[TASK] interstitial oxygen near the Al2O3/Ge(001) heterointerface, 0.1 Å into the amorphous Al2O3 from interface 2, the lower (001) face of Ge against Al2O3, bonded to 1 Al + 2 Ge at charge 0, bonded to 2 Ge at charge -2 (remark: one site in one model; a metastable level in HSE06; includes a wider rearrangement of the stack; its rebonding leaves an atom further out short of a bond; the defect moves or rebonds away from this site; not converged with the cell's size; the same calculation in HSE06 missed its lab check): Fermi energy relative to the Ge VBM at which charge states -1 and -2 are equally stable = 0.42 eV
[hybrid DFT (HSE06)] ordinary Ge–Ge bond with 2 extra H atoms near the interface of GeO2 with Ge(001), 1.1 Å into the Ge from interface 1 (remark: one site in one model; one charge is only metastable; the passivant doesn't stay bonded at the defect; its depth differs with its charge; this method missed its lab check): Fermi energy relative to the Ge VBM at which charge states +1 and 0 are equally stable = -0.04 eV
[hybrid DFT (HSE06)] interstitial hydrogen near the HfO2/Ge(001) heterointerface, 1.2 Å into the Ge from interface 2, the lower (001) face of Ge against HfO2, bonded to 1 O at charge +1, bonded to 1 O at charge -1 (remark: one site in one model; a metastable level; includes a wider rearrangement of the stack; the H stays a proton, with its electrons on the stack's own atoms; its depth differs with its charge; this method missed its lab check): Fermi energy relative to the Ge VBM at which charge states 0 and -1 are equally stable = 0.25 eV, CTL (0/-1) depth below the Ge CBM = 0.41 eV, Fermi level above the amorphous HfO2 VBM at which charge states 0 and -1 have equal formation energy = 2.06 eV, thermodynamic transition level (0/-1), energy below the conduction band minimum of amorphous HfO2 = 3.50 eV